First-principles data

molecular O<sub>2</sub> at an interstitial site in a-InGaZnO<sub>4</sub>
functional: HSE06 (relaxed in HSE06)
remark: a learned potential made the glass; not checked against measurements; it may sooner change its charge at most sites; a lower hop is often missed; one hop doesn't show how mobile it is; the sites that gave a value needn't be typical
site-to-site standard deviation of the lowest activation energy for a single O<sub>2</sub> hop (sites beside voids, charge 0): 0.82 eV

interstitial O<sub>2</sub> in amorphous Ga-Zn-O (Ga:Zn = 1:5)
functional: HSE06
remark: a learned potential made the glass; not checked against measurements; it may sooner change its charge at most sites; a lower hop is often missed; one hop doesn't show how mobile it is
site-to-site standard deviation of the lowest activation energy for a single O<sub>2</sub> hop (sites beside voids, charge 0): 0.48 eV